MoCl5 adsorbed on a full inhibitor layer of diethyl disulfide (bound by Et2S2 → 2 C2H5S*; 2.7 per nm²), less one molecule per cell, on clean (110) surface of tungsten (1.48 nm² periodic slab model) was studied in rev-vdW-DF2//r2SCAN+rVV10 (remark: not checked against measurements; the inhibitors move aside, over an unknown barrier), where its molecular adsorption energy (negative if bound) equals -6.20 eV.
Bis(cyclopentadienyl)ruthenium adsorbed on a full inhibitor layer of acetic acid (bound by AcOH + OH* → C2H3O2* + H2O; 3.4 per nm²) on a-SiO$_{2}$ (4.1 OH/nm²) (1.45 nm² periodic slab model) was studied in HSE06-D3(BJ)//r2SCAN+rVV10 (remark: not checked against measurements; one patch of a glass that a learned potential made; the slab has a lower form), where its molecular adsorption energy (negative if bound) equals -0.70 eV.